Calculated properties

wurtzite ZnO [P63mc], Pd on Zn's site, charge -1, spin 1/2, about Cs symmetry, nucleus: O with 3 Zn at 1.93 Å and 1 Pd at 2.31 Å, 2.31 Å from the atom with the most spin by HSE06 hybrid DFT → principal component of A(¹⁷O) with the smallest absolute value -38.3 MHz, ¹⁷O principal hyperfine coupling constant (middle by magnitude) -38.5 MHz, principal component of A(¹⁷O) with the largest absolute value -72.5 MHz, A_iso^core(¹⁷O) 8.81 MHz
quartz (SiO2) [P3221, no. 154], tin incorporated on the silicon sublattice complexed with aluminum incorporated on the silicon sublattice, charge +1, spin 1, about C1 symmetry, nucleus: O with 1 Si at 1.68 Å and 1 Al at 1.79 Å, 2.76 Å from the atom with the most spin by HSE06 hybrid DFT (remark: HSE06, which gave the structure, may spread the hole too far) → principal component of A(¹⁷O) with the smallest absolute value 33.8 MHz, ¹⁷O principal hyperfine coupling constant (middle by magnitude) 34.5 MHz, principal component of A(¹⁷O) with the largest absolute value -133 MHz, A_iso^core(¹⁷O) 46.8 MHz
monoclinic HfO2, mercury incorporated on the hafnium sublattice, charge -3, spin 1/2, about C1 symmetry, nucleus: O with 3 Hf at 2.09 to 2.14 Å, 2.59 Å from the atom with the most spin by HSE06 hybrid DFT (remark: this charge is never the stable one) → principal component of A(¹⁷O) with the smallest absolute value -41.3 MHz, ¹⁷O principal hyperfine coupling constant (middle by magnitude) -41.4 MHz, principal component of A(¹⁷O) with the largest absolute value -58.3 MHz, A_iso^core(¹⁷O) 3.88 MHz
monoclinic ZrO2 [P21/c, no. 14], osmium incorporated on the zirconium sublattice, charge -3, spin 1/2, about C1 symmetry, nucleus: O with 2 Zr at 2.03 to 2.18 Å and 1 Os at 2.09 Å, 2.09 Å from the atom with the most spin by HSE06 hybrid DFT (remark: this charge is never the stable one) → principal component of A(¹⁷O) with the smallest absolute value -0.25 MHz, ¹⁷O principal hyperfine coupling constant (middle by magnitude) 2.63 MHz, principal component of A(¹⁷O) with the largest absolute value 3.94 MHz, A_iso^core(¹⁷O) 0.41 MHz
rutile TiO2 [P42/mnm], F on O's site next to F on O's site, charge 0, spin 1, about C2 symmetry, nucleus: O with 3 Ti at 1.87 to 2.02 Å, 2.02 Å from the atom with the most spin, mean of 2 alike by HSE06 hybrid DFT → principal component of A(¹⁷O) with the smallest absolute value 0.43 MHz, ¹⁷O principal hyperfine coupling constant (middle by magnitude) 3.93 MHz, principal component of A(¹⁷O) with the largest absolute value 4.82 MHz, A_iso^core(¹⁷O) -0.60 MHz
ZrHfO4 [Pc, no. 7], hafnium vacancy complexed with tungsten incorporated on the hafnium sublattice, polar orthorhombic phase, Hf and Zr in alternate (001) planes, charge -1, spin 1/2, about C1 symmetry, nucleus: O with 1 Hf at 2.12 Å, 1 Zr at 2.15 Å and 1 O at 2.23 Å, with the most spin by HSE06 hybrid DFT (remark: this charge is never the stable one) → principal component of A(¹⁷O) with the smallest absolute value 78.3 MHz, ¹⁷O principal hyperfine coupling constant (middle by magnitude) 80.0 MHz, principal component of A(¹⁷O) with the largest absolute value -297 MHz, A_iso^core(¹⁷O) 108 MHz
sapphire (Al2O3), gallium incorporated on the aluminum sublattice complexed with carbon incorporated on the oxygen sublattice, charge +1, spin 1/2, about C1 symmetry, nucleus: O with 3 Al at 1.81 to 1.98 Å and 1 Ga at 2.08 Å, 2.56 Å from the atom with the most spin by HSE06 hybrid DFT (remark: this charge is never the stable one) → principal component of A(¹⁷O) with the smallest absolute value -9.15 MHz, ¹⁷O principal hyperfine coupling constant (middle by magnitude) -9.19 MHz, principal component of A(¹⁷O) with the largest absolute value -40.4 MHz, A_iso^core(¹⁷O) 8.33 MHz
ZrSiO4 [I41/amd, no. 141], hydrogen interstitial defect complexed with the oxygen vacancy, charge 0, spin 1/2, about Cs symmetry, nucleus: O with 1 Si at 1.63 Å and 2 Zr at 2.09 to 2.27 Å, 5.83 Å from the atom with the most spin by HSE06 hybrid DFT (remark: this charge is never the stable one) → principal component of A(¹⁷O) with the smallest absolute value -9.19 MHz, ¹⁷O principal hyperfine coupling constant (middle by magnitude) -9.43 MHz, principal component of A(¹⁷O) with the largest absolute value -11.2 MHz, A_iso^core(¹⁷O) 0.02 MHz
MgO [Fm-3m], Na on Mg's site next to Na on Mg's site, charge -1, spin 1/2, about C2v symmetry, nucleus: O with 4 Mg at 2.05 to 2.19 Å and 2 Na at 2.30 Å, with the most spin by HSE06 hybrid DFT (remark: HSE06, which gave the structure, may spread the hole too far) → principal component of A(¹⁷O) with the smallest absolute value 68.5 MHz, ¹⁷O principal hyperfine coupling constant (middle by magnitude) 68.8 MHz, principal component of A(¹⁷O) with the largest absolute value -240 MHz, A_iso^core(¹⁷O) 86.7 MHz
cubic Y2O3 [Ia-3, no. 206], oxygen vacancy complexed with silicon incorporated on the yttrium sublattice, charge +2, spin 1/2, on the Y site with 6 O at a mean 2.28 Å, about C1 symmetry, nucleus: O with 4 Y at 2.20 to 2.36 Å, 6.06 Å from the atom with the most spin by HSE06 hybrid DFT → principal component of A(¹⁷O) with the smallest absolute value -9.16 MHz, ¹⁷O principal hyperfine coupling constant (middle by magnitude) -9.21 MHz, principal component of A(¹⁷O) with the largest absolute value -13.3 MHz, A_iso^core(¹⁷O) 0.90 MHz
tetragonal SrTiO3 [I4/mcm], Re on Ti's site, charge 0, spin 3/2, about C4h symmetry, nucleus: O with 2 Ti at 1.93 to 1.98 Å and 3 Sr at 2.75 to 2.76 Å, 4.38 Å from the atom with the most spin, mean of 24 alike by HSE06 hybrid DFT (remark: some of the distortion may be the host's own) → principal component of A(¹⁷O) with the smallest absolute value 0.10 MHz, ¹⁷O principal hyperfine coupling constant (middle by magnitude) 0.11 MHz, principal component of A(¹⁷O) with the largest absolute value -0.51 MHz, A_iso^core(¹⁷O) 0.01 MHz
sinoite (Si2N2O), oxygen antisite on the nitrogen site complexed with carbon incorporated on the nitrogen sublattice, charge +1, spin 1/2, about C1 symmetry, nucleus: O with 2 Si at 1.62 Å, 2.82 Å from the atom with the most spin by HSE06 hybrid DFT → principal component of A(¹⁷O) with the smallest absolute value -1.71 MHz, ¹⁷O principal hyperfine coupling constant (middle by magnitude) -1.75 MHz, principal component of A(¹⁷O) with the largest absolute value -12.2 MHz, A_iso^core(¹⁷O) 2.63 MHz
argutite (GeO2), aluminum incorporated on the germanium sublattice complexed with aluminum incorporated on the germanium sublattice, charge 0, spin 1, about Cs symmetry, nucleus: O with 1 Al at 1.98 Å and 2 Ge at 1.98 to 2.04 Å, 2.86 Å from the atom with the most spin by HSE06 hybrid DFT → principal component of A(¹⁷O) with the smallest absolute value 34.4 MHz, ¹⁷O principal hyperfine coupling constant (middle by magnitude) 35.7 MHz, principal component of A(¹⁷O) with the largest absolute value -152 MHz, A_iso^core(¹⁷O) 53.4 MHz
monoclinic Ga2O3, tin incorporated on the gallium sublattice complexed with nitrogen incorporated on the oxygen sublattice, charge +1, spin 1/2, on the Ga site with 6 O at a mean 2.00 Å and the O site with 3 Ga at a mean 1.87 Å, about Cs symmetry, nucleus: O with 3 Ga at 1.85 to 1.98 Å, 2.66 Å from the atom with the most spin by HSE06 hybrid DFT → principal component of A(¹⁷O) with the smallest absolute value -12.8 MHz, ¹⁷O principal hyperfine coupling constant (middle by magnitude) -12.9 MHz, principal component of A(¹⁷O) with the largest absolute value -44.2 MHz, A_iso^core(¹⁷O) 8.57 MHz
hexagonal La2O3 [P-3m1, no. 164], germanium incorporated on the lanthanum sublattice complexed with fluorine incorporated on the oxygen sublattice, charge -1, spin 1/2, on the O site with 4 La at a mean 2.39 Å, about C1 symmetry, nucleus: O with 3 La at 2.25 to 2.34 Å, 2.65 Å from the atom with the most spin by HSE06 hybrid DFT (remark: this charge is never the stable one) → principal component of A(¹⁷O) with the smallest absolute value -3.20 MHz, ¹⁷O principal hyperfine coupling constant (middle by magnitude) -3.88 MHz, principal component of A(¹⁷O) with the largest absolute value -21.9 MHz, A_iso^core(¹⁷O) 4.70 MHz